Calculated properties

crystal, symmetry, case, method, volume [Å³ per atom]
CdHgBe3Se5, Imm2, uniaxial strain ∥ [100]: +2.4%, MACE-MPA-0+D3(BJ) (machine-learned potential), 21.3
Rb2Co3HfF12, R-3m, -, PBE+U, 17.4